Computed values

## Cl9 K1 Mn2 Tl3 in No. 164
r2SCAN+U+rVV10 results
μ_Mn: 4.14 Bohr magnetons

## Ag2 Mg6 Zn1 in No. 71
DFT-r2SCAN results
V/N: 20 A^3/atom

## B1 Ca3 O3 P1 in No. 194
DFT-r2SCAN results
closest B–O contact distance: 1.37 angstrom
closest Ca–O contact distance: 2.34 angstrom
closest Ca–P contact distance: 2.97 angstrom

## Al8 Sc3 Zr1 in No. 156
DFT-r2SCAN results
intraband plasma frequency: 2.99 eV
rms electron group velocity at EF: 3.39 ×10⁵ m/s
ρ0λ product: 20.3 ×10⁻¹⁶ Ω m²
min. plasma freq.: 2.57 eV
Drude plasma energy (maximum over directions): 3.18 eV
ρ × λ (best axis): 17.3 ×10⁻¹⁶ Ω m²

## Ag2 In4 Sc1 in No. 123
DFT-r2SCAN results
ε2 at 0.5 eV excluding the intraband (Drude) term: 32
ε2 at 0.75 eV excluding the intraband (Drude) term: 27
ε2 at 1 eV excluding the intraband (Drude) term: 35
ε2 at 1.25 eV excluding the intraband (Drude) term: 32
ε2 at 1.5 eV excluding the intraband (Drude) term: 32
ε2 at 2 eV excluding the intraband (Drude) term: 24

## KLiWF6 in C2/c
r2SCAN+U shifted to the HSE06 gap results
calculated optical absorption onset relative to Eg: 3.89 eV
direct absorption onset at α = 10 μm⁻¹: 6.69 eV
optical absorption coefficient for vertical transitions at a wavelength of 589 nm: 0.00 per μm
ideal PCE at 0.5 μm absorber thickness (direct transitions only): 1.1 %

## La3Ag2Au9 in Immm
DFT-r2SCAN results
unscreened Drude plasma frequency ħω_p: 3.72 eV
minimum principal-axis bare plasma energy ħω_p,min: 2.96 eV
first (lowest) plasmon energy: 22.86 eV
−ε′/ε″ (633 nm): 0.53
αs (opaque sample): 39 %
light transmittance τv of a 10 nm layer: 38 %

## Nb2Ir2InSb in I-42d
DFT-r2SCAN results
magnitude of the In quadrupole coupling constant: 12.5 MHz
highest zero-field quadrupole resonance frequency of the In nuclei: 2.08 MHz
electric field gradient (EFG) Vzz at antimony nuclei: 0.96 ×10²¹ V/m²
antimony electric field gradient (EFG) asymmetry parameter: 0.00
magnitude of the Sb quadrupole coupling constant: 12.6 MHz
highest zero-field quadrupole resonance frequency of the Sb nuclei: 3.79 MHz

## Cd1 Ce1 K2 O4 in No. 10
DFT-HSE06 results
calculated VBM–CBM gap: 3.8 eV

## Br2 Cl1 Ti1 in No. 38
r2SCAN+U+rVV10 results
E(VB) − E(VB−1) in the spin channel of the valence-band maximum: 0.00 eV

## Cu1 Si1 Y2 in No. 11
DFT-r2SCAN results
C46: 0.0 GPa

## Bi3 In1 Te4 in No. 139
r2SCAN+rVV10 results
intensity reflection coefficient at 450 nm: 74 %
intensity reflection coefficient at 550 nm: 71 %
intensity reflection coefficient at 633 nm: 68 %
intensity reflection coefficient at 650 nm: 69 %

## La6 O1 Pd2 in No. 14
DFT-r2SCAN results
average QTAIM charge of La: 0.88 e
average QTAIM charge of Pd: -1.92 e
average QTAIM charge of O: -1.45 e

## La1 O12 Ti4 Y3 in No. 6
r2SCAN+U results
C44: 87.2 GPa
C55: 73.2 GPa
C66: 71.7 GPa
C15: -9.7 GPa
C25: -6.0 GPa
C35: 6.5 GPa

## La1 O6 Ra1 Ru1 Zn1 in No. 8
DFT-HSE06 results
calculated Eg (direct): 2.62 eV

## HfFeGe in P-62m
DFT-r2SCAN results
remark: metallic, and in good metals electrons carry most of the heat
B/G ratio: 1.72
speed of longitudinal sound waves: 4.87 km/s
transverse speed of sound: 2.79 km/s
average elastic wave velocity vm: 3.10 km/s
ΘD: 369 K
κ_min: 0.93 W/(m·K)